SmRu2 in P6/mmm by PBE => mass density 9.05 g cm⁻³, energy relative to competing phases 202 meV per atom, density of states at the Fermi level 1.07 per eV per atom
tin bromide (SnBr$_{2}$) in C2/m by rVV10 => mass density 4.79 g cm⁻³; vs observed: SnBr2 (Pnma): density = 4.923 g/cm³
LiMgIrSb in F-43m by r2SCAN => mass density 8.89 g cm⁻³, energy relative to competing phases 74 meV per atom, cohesive energy of the solid 3.73 eV per atom, density of states at the Fermi level 0.33 per eV per atom
ScRuBe4 in P-6m2, no spin by r2SCAN => mass density 4.24 g cm⁻³, cohesive energy of the solid 4.48 eV per atom, density of states at the Fermi level 0.56 per eV per atom
SrCu$_{2}$ intermetallic in I4$_{1}$/amd by r2SCAN => mass density 5.42 g cm⁻³, energy relative to competing phases 31 meV per atom, cohesive energy of the solid 3.22 eV per atom, density of states at the Fermi level 0.41 per eV per atom
rubidium manganese telluride (RbMnTe$_{2}$) in I$\bar{4}$m2 by PBE => mass density 4.62 g cm⁻³, energy relative to competing phases 130 meV per atom, cohesive energy of the solid 2.83 eV per atom, density of states at the Fermi level 0.42 per eV per atom
GdZnGa intermetallic in P$\bar{6}$m2 by PBE => mass density 7.76 g cm⁻³, energy relative to competing phases 25 meV per atom, cohesive energy of the solid 3.03 eV per atom, density of states at the Fermi level 0.56 per eV per atom
lithium beryllium aluminum nitride (LiBe$_{4}$AlN$_{4}$) in C2/c by r2SCAN => mass density 3.02 g cm⁻³, energy relative to competing phases 22 meV per atom, cohesive energy of the solid 5.16 eV per atom
RbFeOF$_{2}$ in Ima2 by r2SCAN+U => mass density 4.64 g cm⁻³
alpha-LiNbWO$_{6}$ by r2SCAN => mass density 6.20 g cm⁻³, energy relative to competing phases -1 meV per atom, cohesive energy of the solid 6.25 eV per atom
MnSiF6 in R-3 by r2SCAN+U => mass density 3.43 g cm⁻³, energy relative to competing phases -54 meV per atom
Sm2SnS5 in Pbam, no spin by r2SCAN => mass density 5.56 g cm⁻³
CoCl3 in C2/m, no spin by r2SCAN+rVV10 => mass density 3.43 g cm⁻³, cohesive energy of the solid 3.18 eV per atom
Rb2WBr6Cl in I41/amd by r2SCAN => mass density 4.00 g cm⁻³, energy relative to competing phases 58 meV per atom, cohesive energy of the solid 3.04 eV per atom
europium gallium silicide (Eu$_{3}$Ga$_{4}$Si$_{2}$) in P$\bar{6}$2m by r2SCAN => mass density 6.43 g cm⁻³, energy relative to competing phases -3 meV per atom, cohesive energy of the solid 3.68 eV per atom, density of states at the Fermi level 0.61 per eV per atom
MoO$_{2}$(SeO$_{3}$) in P2$_{1}$/c by r2SCAN+U => mass density 4.08 g cm⁻³
lithium cobalt hydride (Li$_{2}$CoH$_{7}$) in P4$_{2}$nm by r2SCAN => mass density 1.94 g cm⁻³, cohesive energy of the solid 2.64 eV per atom
NaTi$_{3}$TeS$_{4}$ in P2$_{1}$/m by r2SCAN => mass density 3.84 g cm⁻³, energy relative to competing phases 19 meV per atom, cohesive energy of the solid 4.72 eV per atom, density of states at the Fermi level 0.29 per eV per atom
magnesium titanium hydride (Mg$_{3}$TiH$_{8}$) in Pm$\bar{3}$m by r2SCAN => mass density 2.15 g cm⁻³, energy relative to competing phases 65 meV per atom, cohesive energy of the solid 2.64 eV per atom
Zr$_{3}$MoCdAl$_{2}$ intermetallic in Pmmm by r2SCAN => mass density 6.70 g cm⁻³, energy relative to competing phases 96 meV per atom, cohesive energy of the solid 4.70 eV per atom, density of states at the Fermi level 0.52 per eV per atom
cesium zinc phosphide (CsZnP) in P6$_{3}$/mmc by PBE => mass density 4.37 g cm⁻³, energy relative to competing phases -58 meV per atom, cohesive energy of the solid 2.18 eV per atom
Tm5AuN3 in P4/mmm, #123 by r2SCAN => mass density 11.75 g cm⁻³, energy relative to competing phases 104 meV per atom, density of states at the Fermi level 0.39 per eV per atom
Cs$_{3}$Si$_{2}$O$_{3}$(OH)$_{5}$ in Cm by r2SCAN => mass density 3.46 g cm⁻³, energy relative to competing phases 12 meV per atom, cohesive energy of the solid 4.51 eV per atom
cesium nickel oxide (Cs$_{2}$NiO$_{3}$) in Cmcm by r2SCAN+rVV10 => mass density 4.79 g cm⁻³, energy relative to competing phases 69 meV per atom, cohesive energy of the solid 3.77 eV per atom
strontium copper scandium sulfide (SrCuScS$_{3}$) in Cmcm by r2SCAN+rVV10 => mass density 4.09 g cm⁻³, energy relative to competing phases -52 meV per atom, cohesive energy of the solid 5.14 eV per atom
Rb$_{2}$TaSbO$_{6}$ in C2/m by r2SCAN => mass density 5.68 g cm⁻³, energy relative to competing phases 1 meV per atom, cohesive energy of the solid 5.20 eV per atom
potassium palladium antimonide (K$_{2}$PdSb$_{2}$) in Cmcm, spin-paired calculation by r2SCAN => mass density 4.30 g cm⁻³, cohesive energy of the solid 2.77 eV per atom
lanthanum antimonide (LaSb) in P6$_{3}$/mmc, spin-paired calculation by r2SCAN => mass density 6.13 g cm⁻³, cohesive energy of the solid 4.74 eV per atom, density of states at the Fermi level 0.06 per eV per atom; vs observed: LaSb (Fm-3m): cohesive energy = 913 kJ/mol, or 4.73 eV per atom (heats of formation)
PaN2 in C2/m by r2SCAN => mass density 10.65 g cm⁻³, cohesive energy of the solid 6.81 eV per atom
sodium nickel tin oxide (Na$_{2}$Ni$_{2}$SnO$_{6}$) in C2 by r2SCAN => mass density 4.98 g cm⁻³, energy relative to competing phases 36 meV per atom, cohesive energy of the solid 4.40 eV per atom
cesium ruthenium bromide (Cs$_{2}$RuBr$_{6}$) in Fm$\bar{3}$m by r2SCAN+rVV10 => mass density 4.76 g cm⁻³, energy relative to competing phases -60 meV per atom, cohesive energy of the solid 3.12 eV per atom
alpha-ThSi2-type LaSi$_{2}$ in I4$_{1}$/amd by r2SCAN => mass density 4.94 g cm⁻³, energy relative to competing phases -25 meV per atom, density of states at the Fermi level 0.42 per eV per atom; vs observed: density = 5.05 g/cm³ (α-ThSi2 type)